Within DFT-PBE, the (110) surface of Pd (Fm-3m) (7.0 Å film) is found to have a mean nearest-neighbour distance of 2.705 angstrom, a slab thickness d between the centres of the outermost atoms of 5.388 angstrom and a shortest interatomic distance of 2.694 angstrom.
the anti-CdI2-type dititanium oxide (10-10) surface (12.9 Å thick layer) was studied in DFT-PBE, where its mean nearest-neighbour distance equals 2.093 angstrom, its slab thickness d between the centres of the outermost atoms equals 11.59 angstrom and its shortest interatomic distance equals 2.000 angstrom.